When HfTa2Pt2S10 [C2/m] (+1.5% biaxial strain in the (100) plane, other dimensions held) is calculated with r²SCAN+D3(BJ) (remark: without LO-TO splitting), the maximum zone-center phonon frequency (no LO-TO splitting) is 370 cm^-1. We ran HSE06 on Sr4La2AlInO2 [I4/mmm] (remark: without LO-TO splitting) and found that its maximum zone-center phonon frequency (no LO-TO splitting) is 335 cm^-1. When MgLaGe2 [P4/mmm] (on the lattice of MgLaSn2) is calculated with MACE-MPA-0 (machine-learned potential) (remark: without LO-TO splitting), the maximum zone-center phonon frequency (no LO-TO splitting) is 168 cm^-1. When Sn3HgS4 [Cmmm] is calculated with PBEsol (remark: without LO-TO splitting), the maximum zone-center phonon frequency (no LO-TO splitting) is 230 cm^-1.